Simulation summary

compound & symmetry & case & method & result \\
\hline
B5As3Sb2 & C2 & (100) surface, 11.7 Å film & PET-MAD-S 1.6 (machine-learned potential) & surface energy per unit area 1.71 J/m2 \\
Ta$_4$NbV$_3$C$_8$ & #25 & neutral tantalum vacancy defect (Va$_{\mathrm{Ta}}$) (site 1 of 3), cell size N$_{atoms}$ = 32 & SOGGA & density of states within about 0.4 eV of the Fermi energy 0.370 states/eV per atom \\